Computed values

C (Fd-3m), Ca on C's site by HSE06 → shortest Ca–C separation, defect charge +2 1.93 Å, Ca dopant offset from the lattice site at q = +2 0.21 Å, shortest Ca–C separation, defect charge +1 1.82 Å, Ca dopant offset from the lattice site at q = +1 0.54 Å, shortest Ca–C separation, defect charge 0 1.82 Å, Ca dopant offset from the lattice site at q = 0 0.50 Å
4H-SiC (P63mc), Ca on C's site, on the 2b site with 4 Si neighbours at a mean 1.88 Å by HSE06 → shortest Ca–C separation, defect charge -2 2.49 Å, Ca dopant offset from the lattice site at q = -2 0.85 Å